formula; case; theory; remark; maximum penetration depth of He below the topmost surface atom (negative if above it) [angstrom]; minimum projectile–W separation during the impact [angstrom]; highest recoil energy among the slab's tungsten atoms [eV]
clean W(100) surface; one impact of a neutral 25 eV He atom, incident along the normal, on a line that passes 0.19 Å from W 1.5 Å below the top and 0.21 Å from W 4.7 Å below the top, slab at 0 K; r²SCAN molecular dynamics; one trajectory, not a mean; 0.53; 1.01; 1.73